When S at a vacancy trap on the Ir sublattice of iridium oxide in P42/mnm, No. 136 is calculated with PBEsol on rescaled r2SCAN geometries (remark: not checked against measurements), the base-10 logarithm of the number of vacancies per host atom needed to bind half of the sulfur atoms at 100 °C is -64.4, the base-10 logarithm of the number of vacancies per host atom needed to bind half of the sulfur atoms at 400 °C is -36.0 and the base-10 logarithm of the number of vacancies per host atom needed to bind half of the sulfur atoms at 800 °C is -22.9.
We ran r2SCAN meta-GGA on S at a vacancy trap on the Si sublattice of titanium monosilicide in Pnma, No. 62 (remark: not checked against measurements) and found that its base-10 logarithm of the number of vacancies per host atom needed to bind half of the sulfur atoms at 100 °C is -75.7, its base-10 logarithm of the number of vacancies per host atom needed to bind half of the sulfur atoms at 400 °C is -42.3 and its base-10 logarithm of the number of vacancies per host atom needed to bind half of the sulfur atoms at 800 °C is -26.8.